With DD-r²SCAN, we obtain for substitutional vanadium on the hafnium site in monoclinic hafnium oxide (M_tot = 0 μ_B at q = +1, M_tot = 1 μ_B at q = 0) (remark: the host also self-traps holes; such barriers missed their lab check, and real ones can be far lower) a ΔEb for hole capture, q = 0 (classical, from potential energy curves along the configuration coordinate) of 0.23 eV and a Marcus barrier for valence-band hole capture by the 0 charge state of 0.10 eV.